Computed values

compound & space group & case & theory & isotropic ¹⁴N hyperfine coupling a [MHz] & axial ¹⁴N hyperfine coupling b (A∥ = a + 2b) [MHz] & quadrupole coupling eQVzz/h of ¹⁴N [MHz] & net spin on the atom (in its Voronoi cell) [electrons] \\
\hline
beta-Si3N4 & P63/m & Si on N's site next to a vacancy of N, charge -3, spin 1/2, on the N site with 3 Si at a mean 1.74 Å and the N site with 3 Si at a mean 1.74 Å, about C1 symmetry, nucleus: N with 3 Si at 1.71 to 1.86 Å, 1.86 Å from the atom with the most spin & PBEsol on HSE06 geometries & 48.8 & 2.26 & -2.04 & 0.069 \\